rhombohedral TlYS2 (R-3m), using the KYS2 cell parameters
functional: GLLB-SC
orientationally averaged effective hole mass (harmonic average): 0.345 m_e

cubic boron arsenide (F-43m), P = 10 GPa
functional: GFN1-xTB (tight binding)
orientationally averaged effective hole mass (harmonic average): 0.202 m_e

fluorite CdF2 (Fm-3m)
functional: WC
orientationally averaged effective hole mass (harmonic average): 2.755 m_e

cubic C (carbon) (Fd-3m)
functional: DFT (LDA)
orientationally averaged effective hole mass (harmonic average): 0.344 m_e
expt.: hole mass 0.75 m_e (diamond, 300 K, density-of-states)

CaZn2As2 (P-3m1)
functional: DFT-PBE
orientationally averaged effective hole mass (harmonic average): 0.150 m_e

monoclinic GaAl2AsSb2 (Cm)
functional: DFT (LDA)
orientationally averaged effective hole mass (harmonic average): 0.156 m_e

zincblende Si0.5Ge0.5
functional: DFT (LDA)
orientationally averaged effective hole mass (harmonic average): 0.165 m_e

antifluorite lithium selenide (Fm-3m), +1.5% (001) biaxial strain, out-of-plane dimension fixed
functional: DFT (LDA)
orientationally averaged effective hole mass (harmonic average): 0.550 m_e
energy difference ΔE with respect to the unstrained lattice: 1.896 meV atom⁻¹
mean biaxial stress (tension positive): 1.343 GPa

cubic ordered Mg0.75Zn0.25O (Pm-3m)
functional: LDA (VWN)
remark: doubtful
orientationally averaged effective hole mass (harmonic average): 0.944 m_e

Al2PSb (P-4m2)
functional: LAK
orientationally averaged effective hole mass (harmonic average): 0.267 m_e

B1 calcium telluride, P = 0.5 GPa
functional: DFT (LDA)
orientationally averaged effective hole mass (harmonic average): 0.282 m_e

ZrPtGe (F-43m)
functional: DFT-PBEsol
orientationally averaged effective hole mass (harmonic average): 0.391 m_e
polycrystalline shear modulus in the Voigt-Reuss-Hill approximation: 64.80 GPa
VRH-averaged elastic modulus E: 171.2 GPa
elastic tensor component C11: 224.0 GPa
elastic tensor component C12: 127.0 GPa

NaCl-type barium selenide
functional: DFT-PBE
orientationally averaged effective hole mass (harmonic average): 0.491 m_e
polycrystalline shear modulus in the Voigt-Reuss-Hill approximation: 21.18 GPa
VRH-averaged elastic modulus E: 53.10 GPa
elastic tensor component C11: 79.89 GPa
elastic tensor component C12: 13.92 GPa
elastic tensor component C44: 15.62 GPa

rhombohedral ScYN2 (R3m), using the ScInN2 cell parameters
functional: DFT-PBE
orientationally averaged effective hole mass (harmonic average): 1.518 m_e

3C-silicon carbide (F-43m)
functional: optB88-vdW
orientationally averaged effective hole mass (harmonic average): 0.504 m_e
expt.: hole mass 0.45 m_e (3C)

cubic boron nitride, -1.2% uniaxial strain parallel to [110]
functional: WC
orientationally averaged effective hole mass (harmonic average): 0.535 m_e